Computed values

K4BePAs in R3m, rhombohedral, (11-20) facet, 5.7 Å slab by DFT-HSE06 => theoretical minimum direct band gap 0.929 eV